Computed values

compound; symmetry; case; functional; A(¹³C) principal value (smallest in magnitude) [MHz]; middle principal component of the carbon-13 HFC tensor (ordered by magnitude) [MHz]; ¹³C hyperfine tensor eigenvalue with the largest absolute value [MHz]; part of the ¹³C hyperfine constant a_iso due to core-electron spin polarization [MHz]
4H-SiC; P63mc; Rh on Si's site, 4H polytype, charge -2, spin 3/2, on the hexagonal site of Si, about C3v symmetry, nucleus: C with 3 Si at 1.82 Å and 1 Rh at 2.07 Å, 2.07 Å from the atom with the most spin, mean of 3 alike; HSE; -0.32; -0.55; 11.3; -5.32
cubic diamond (carbon); -; substitutional Hf impurity, charge -1, spin 1/2, about D2d symmetry, nucleus: C with 4 C at 1.49 to 1.57 Å, 2.6 Å from the atom with the most spin, mean of 8 alike; HSE; 59.1; 59.3; 61.9; 0.74